Compound & Case & Method & Minimum adsorbate–surface H–Mo distance [Å] \\
\hline
H atom adsorbed on Mo(110) at a CH2CHCH2 precoverage of 1.8 nm⁻² & A = 1.12 nm² & rev-vdW-DF2 & 1.94 \\